First-principles data

tetragonal CoPd8 [I4/mmm] was studied in DFT (PBEsol), where its calculated band gap E_g equals 0.00 eV.

Within DFT (PBEsol), a (001)-oriented surface of tetragonal RuNbO4 [P-421m] (film thickness 11.5 Å) is found to have a work function φ of 4.07 eV.

Within r2SCAN meta-GGA, tetragonal HfTi2ZrO [P4/mmm] is found to have a density of states N(E) averaged over approximately E_F ± 0.4 eV of 0.810 states/eV per atom.

Within DFT (PBEsol), MnAlSi [I4mm] is found to have an arithmetic mean of the Voigt and Reuss shear moduli of 144.5 GPa, a VRH Young's modulus of 342.6 GPa, a stiffness matrix element C11 of 333.5 GPa, a stiffness matrix element C12 of 108.2 GPa, a stiffness matrix element C13 of 116.1 GPa and a stiffness matrix element C33 of 289.1 GPa.

Within DFT-LDA, a (110)-oriented surface of orthorhombic SnGe2Se2Te [Cmc21] (film thickness 5.7 Å) is found to have an ionization energy of 4.72 eV.

Within HISS, a Ge atom occupying a Pb lattice site (site 1 of 2) in orthorhombic Pb3SnSe4 [Pmn21] (substitution level 1/12) is found to have a calculated maximum gap around the Fermi energy of 0.300 eV and a calculated electronic gap between occupied and empty levels of 0.300 eV.

Within HSE06 hybrid DFT, a Mo atom occupying a Mn lattice site in tetragonal V2CrMn [P4/mmm] (substitution level 1/8) is found to have a ΔE_sub of -0.65 eV.

A neutral Y vacancy (4-fold site) in rhombohedral ordered Sr0.5Ca0.5Y2S4 [R3m] (28-atom host supercell) was studied in HSE06 hybrid DFT (remark: doubtful: the cells may differ in a second way, such as a distortion that only some of them made, so their differences needn't come from the stated change), where its calculated maximum gap around the Fermi energy equals 1.689 eV, its calculated electronic gap between occupied and empty levels equals 1.469 eV, its net magnetic moment of the simulation cell (spin only) equals 1 μ_B and its largest on-site spin moment equals 0.475 μ_B.